Within HSE06, AgF₆KRbRh (F4̄3m, #216) (remark: doubtful: it includes the strain energy of another functional's geometry) is found to have a mixing energy relative to Rb₂AgRhF₆ and K₂AgRhF₆ in the Fm3̄m structure of 0.512 meV/atom.